Simulation summary

Within transition-state theory on rev-vdW-DF2//r2SCAN+rVV10, (ethylcyclopentadienyl)(pyrrolyl)ruthenium adsorbed on a full inhibitor layer of acetylacetone (enol) (bound by Hacac → C5H7O2* + ½ H2; 3.4 per nm²), less one molecule per cell, on bare TiN(100) (1.78 nm² cell, gas at 10 Pa) (remark: not checked against measurements; with estimated vibrations) is found to have a log10 of the equilibrium fractional coverage of the molecular (non-dissociated) precursor state at 250 °C, ignoring its reactions of -9.3.
Within transition-state theory on ωB97M-V//r2SCAN+rVV10, H2 adsorbed on amorphous HfO2 with 6.7 OH nm⁻² after the reaction O-H* + WF6 → O-WF5* + HF (10 Pa gas pressure, 1.19 nm² cell) (remark: not checked against measurements; one patch of a glass that a learned potential made; the precursor's own reaction is doubtful) is found to have a log10 of the equilibrium fractional coverage of the molecular (non-dissociated) precursor state at 250 °C, ignoring its reactions of -7.7.
Tetrakis(dimethylamido)hafnium adsorbed on a full inhibitor layer of 1-hexene (bound by BuCHCH2 → C6H11* + ½ H2; 4.4 per nm²) on bare Ru(0001) (1.57 nm² cell, gas at 10 Pa) was studied in transition-state theory on optB88-vdW//r2SCAN+rVV10 (remark: not checked against measurements; with estimated vibrations), where its log10 of the equilibrium fractional coverage of the molecular (non-dissociated) precursor state at 250 °C, ignoring its reactions equals -6.9.
Tris(tert-butoxy)(hydroxy)silane adsorbed on a full inhibitor layer of butanethiol (bound by BuSH → C4H9S* + ½ H2; 6.1 per nm²) on W(110) (clean surface) (10 Pa gas pressure, 1.48 nm² cell) was studied in transition-state theory on optB88-vdW//r2SCAN+rVV10 (remark: not checked against measurements; with estimated vibrations), where its log10 of the equilibrium fractional coverage of the molecular (non-dissociated) precursor state at 250 °C, ignoring its reactions equals -8.2.
Bis(N,N'-diisopropylacetamidinato)cobalt adsorbed on OH-terminated amorphous SiO2 (4.1 OH nm⁻²) (10 Pa gas pressure, 1.45 nm² cell) was studied in transition-state theory on ωB97M-V//r2SCAN+rVV10 (remark: not checked against measurements; one patch of a glass that a learned potential made; the slab has a lower form), where its log10 of the equilibrium fractional coverage of the molecular (non-dissociated) precursor state at 250 °C, ignoring its reactions equals -2.7.
Within transition-state theory on optB88-vdW//r2SCAN+rVV10, bis(cyclopentadienyl)dimethylhafnium adsorbed on a full inhibitor layer of pyridine (bound by pyridine → C5H4N* + ½ H2; 4.7 per nm²) on Cu(111) (clean surface) (10 Pa gas pressure, 1.48 nm² cell) (remark: not checked against measurements; with estimated vibrations) is found to have a log10 of the equilibrium fractional coverage of the molecular (non-dissociated) precursor state at 250 °C, ignoring its reactions of -7.4.